First-principles data

Formula, Symmetry, System, Theory, Result
Hf2ZrIr6Pt3, C2/m, -0.75% biaxial strain in the (001) plane, HSE06, calculated VBM–CBM gap 0.00 eV
KRbI2O6, Pm, -, PBEsol, volume 17.5 Å³/atom